- fluorinated monoclinic HfO<sub>2</sub>(-111) surface (18.3 F/nm²), surface Hf atom (bonded to 4 F and 4 O; 2.2 Å below the adsorbate-free surface's top heavy atom) beside intact adsorbed MoF6, areal coverage of 0.76 per square nanometer: PBEsol ΔSCF on r²SCAN+rVV10 geometries (remark: its lab check passed, but had no case like this; the surface is metastable, as it has a lower form; its calibration, in a metal, may not carry over; a bond of the surface opens; less sure for a transition metal in a compound) Hf 4f7/2 core-level binding energy (CLBE, from the surface's pre-adsorption vacuum level, aligned to one measured peak) 24.25 eV